First-principles data

Formula; Space group; System; Functional; Remark; Result
clean Si-Co-Si trilayer-terminated CoSi2(111); -; "surface Co atom (bonded to 7 Si, and to Si of the adsorbate; 0.6 Å below the adsorbate-free surface's top heavy atom) beside intact adsorbed Si(OEt)4, adsorption density 0.91 nm⁻²"; r2SCAN on r2SCAN+rVV10 geometries; -; "Q_Bader of Co (ground state) -1.32 e; Bader charge of Co with the core hole (hole charge included) -1.02 e"
clean molybdenum (110) surface; -; "bis(cyclopentadienyl)dihydridomolybdenum adsorbed on a full inhibitor layer of acetylacetone (enol) (bound by Hacac → C5H7O2* + ½ H2; 3.3 per nm²), less one molecule per cell,, A = 1.54 nm², P = 10 Pa"; transition-state theory on r2SCAN+rVV10; "not checked against measurements; with estimated vibrations"; log10 θ_eq of the intact molecule at 250 °C, neglecting reactions -6.0
Os; P63/mmc; O migration by the interstitial mechanism, in the fastest direction, along [001], under 1 bar each of H2O and H2, as if the solution stayed dilute and no compound formed; PBEsol + harmonic transition-state theory on rescaled r2SCAN geometries and vibrations; "the same calculation in r2SCAN missed its lab check on diffusivities; reaching this path from the most stable site may cost more"; "base-10 logarithm of the permeability in atoms per meter per second at 100 °C -67.5; base-10 logarithm of the permeability in atoms per meter per second at 400 °C -28.4; base-10 logarithm of the permeability in atoms per meter per second at 800 °C -10.2"
N at the Σ5 (310)[001] symmetric tilt grain boundary in fcc Ir; -; one solute atom per 0.94 nm²; RPBE; the same calculation in r2SCAN missed its lab check; lowest segregation energy, referenced to an interstitial site in bulk Ir (negative values favour segregation) -1.42 eV
wurtzite GaN containing 33.3 at.% erbium relative to total cations; -; fully relaxed, single Ga32Er16N48 SQS, single domain; PBEsol; not checked against measurements; "piezoelectric modulus e33 1.79 C/m²; piezoelectric modulus e31 -0.60 C/m²; piezoelectric modulus e15 -0.31 C/m²; e31,eff of a substrate-clamped thin film -1.59 C/m²"
low quartz (silicon dioxide); -; fluorine–hydrogen defect pair (F_i–H_i), charge -1, spin 1/2, about C1 symmetry, nucleus: O with 2 Si at 1.60 to 1.62 Å, 2.57 Å from the atom with the most spin, the higher in isotropic coupling's size of 2 such; HSE06; this charge is never the stable one; "smallest-magnitude principal value of the ¹⁷O hyperfine tensor -3.54 MHz; principal component of A(¹⁷O) with the second-largest magnitude -3.59 MHz; ¹⁷O principal hyperfine coupling constant (largest in magnitude) -11.1 MHz; core spin-polarisation contribution to A_iso(¹⁷O) 1.67 MHz"
amorphous-phase Ga2O3; -; "Ga atom (bonded to 5 O; to 4 O without the defect; 3.95 Å from the defect) at an O vacancy (charge 0; the missing O was bonded to 3 Ga; nearest metals Ga at 1.5 Å, Ga at 1.7 Å, Ga at 2.2 Å, Ga at 3.3 Å and Ga at 3.5 Å)"; r2SCAN; "not checked against measurements; a learned potential made the glass; with the core hole its sign may differ"; "initial-state Ga 1s core-level binding energy shift relative to the Ga average in the defect-free film 0.34 eV; initial-state gallium 1s core-electron binding energy minus that of the same atom without the defect 0.10 eV"
Sn2Au7Cs4; R-3m; r2SCAN-relaxed structure; PBEsol; -; "specific Sharvin conductance, (0001) plane 0.190 ×10¹⁵ S/m²; specific Sharvin conductance, (10-10) plane 0.130 ×10¹⁵ S/m²; specific Sharvin conductance, (11-20) plane 0.126 ×10¹⁵ S/m²; specific Sharvin conductance, (10-11) plane 0.134 ×10¹⁵ S/m²"